When a defect pair of a tin atom occupying a hafnium lattice site and a tantalum atom occupying a hafnium lattice site in monoclinic HfO$_{2}$ (P2$_{1}$/c, no. 14) (charge +1, atom: Sn with 7 O at 2.02 to 2.51 Å, part of the defect) is calculated with HSE06 ΔSCF on r2SCAN geometries (remark: such values missed their lab check, which had only other elements), the Sn 3d binding energy minus that of tin substituting for hafnium in charge state 0 is 0.20 eV. We ran RPBE on rescaled rev-vdW-DF2 geometries on a layer of atomic F on the Ru/Si-terminated CsCl-type RuSi(110) surface (5.5 F atoms/nm²) (remark: the same calculation in rev-vdW-DF2 missed its lab check on pure metals; metastable, as a structure with another adatom moved lies lower) and found that its mean adsorption energy per F atom, F taken from gaseous HF minus ½ H$_{2}$, negative if exothermic is -0.59 eV. We ran r2SCAN ΔSCF on a Ga atom (with a share of the trapped electrons; neighbours O at 1.92, 1.92 and 1.92 Å; H at 1.83 Å; nearest metal Ga at 2.45 Å; 1.28 Å from the defect) at an O vacancy holding one H (charge -1; as H on metal; the missing O was bonded to 1 In and 2 Ga; nearest metals Ga at 1.3 Å, Ga at 1.8 Å, In at 2.4 Å, Ga at 3.1 Å and Ga at 3.6 Å) in amorphous In-Ga oxide (In:Ga = 1:5) (remark: not checked against measurements; a learned potential made the glass; the structure isn't a minimum in HSE06; it may ionize in a larger cell; metals trap two of the electrons, and in HSE06 such forms are almost never as stable as charge +1; without the cell's charged background, about 0.2 eV higher per unit of positive charge) and found that its Ga 2p core-level binding energy shift relative to the Ga average in the defect-free film is -1.35 eV. We ran transition-state theory on RPBE with PBEsol's prefactor on a Rh adatom on Pd(111) (remark: the same calculation in r2SCAN+rVV10 missed its lab check on barriers; the slab's magnetism may be an artefact) and found that its jump rate per path along the easiest diffusion direction at 25 °C is 6.1e+10 s⁻¹.